We ran LDA on Ca2RbKAsSb [#99] (remark: doubtful) and found that its mean electronic relative permittivity is 6.340 and its long-wavelength refractive index (mean over directions) is 2.518.
When Cu2Si [Fm-3m] is calculated with LDA, the density of states within about 0.2 eV of the Fermi level is 0.355 states/eV per atom and the mean Fermi velocity is 10.88 10⁵ m/s.
When Cd4MgSe2Te3 [#160] is calculated with vdW-DF2, the volume is 35.8 Å³/atom.
We ran HSE06+BSE on HgNa2Br4 [#65] and found that its binding energy of the lowest direct exciton is 0.954 eV.
We ran PBEsol on AlScCu2S4 [#121] (remark: without LO-TO splitting) and found that its highest zone-center phonon is 430 cm-1.
We ran MACE-MPA-0 (machine-learned potential) on CuNiRh [#156] and found that its formation energy is 0.07 eV/atom.
We ran r2SCAN on Sc2SiSe [#166] and found that its formation energy is -1.34 eV/atom.
We ran r2SCAN on In4CuAu [#123] (+1% isotropic strain within the (110) plane) and found that its lowest optical phonon at the zone centre (negative if imaginary) is 64.86 cm⁻¹.
When CdZn4S4Te [R3m] is calculated with HSE06, the volume is 22.8 Å³/atom.
We ran PBEsol on GeInF5 [#15] (remark: doubtful: it relaxed to a cell whose proportions differ from the given one's by over 8%) and found that its static dielectric constant is 9.9.
We ran MACE-MPA-0 (machine-learned potential) on Pd3Ta2 [#69] and found that its volume is 16.3 Å³/atom.
When TlBi2O4F [#12] is calculated with LDA (remark: doubtful: it includes the strain energy of another functional's geometry), the formation energy is -1.58 eV/atom.
When HgZnCd2Be2S6 [#8] is calculated with HSE06, the volume is 20.7 Å³/atom.
When CdAu2SiSe2STe [#8] is calculated with PBEsol, the formation energy is -0.19 eV/atom.
We ran PBEsol on ScAgSn2 [P4/mmm] and found that its volume is 20.9 Å³/atom.
When CaBa2O3 [#15] is calculated with r2SCAN, the volume is 20.3 Å³/atom.
We ran PBEsol on CuRuHfMg [#216] and found that its bulk modulus is 143 GPa.
We ran r2SCAN on Zn2RhBa [#160] and found that its resistivity at 300 K is 43.1 μΩ cm.
When CaSr7P4 [#160] is calculated with WC, the formation energy is -0.91 eV/atom.
When In3AlGe2S2 [#5] is calculated with HSE06, the formation energy is -0.35 eV/atom.
When RbLiGeF6 [P312] is calculated with HSE06+BSE, the binding energy of the lowest direct exciton is 3.158 eV, the energy of the lowest bright exciton is 6.490 eV and the refractive index at 589 nm with excitons is 1.445.
We ran SevenNet-0 (machine-learned potential) on GaInSSe [R3m] and found that its formation energy is -0.38 eV/atom.
We ran PET-OMAD-S+D3(BJ) (machine-learned potential) on In2Sc2YN5 [#166] (-0.75% isotropic strain within the (0001) plane) and found that its energy relative to the unstrained cell is 1.777 meV/atom and its mean in-plane stress, positive in tension is -3.183 GPa.
We ran PBEsol+DMFT on TiYSe [#129] and found that its largest lasting moment of a d shell in the paramagnet is 0.611 μB, its largest instantaneous moment of a d shell is 1.730 μB and its mass enhancement of the quasiparticles is 1.689.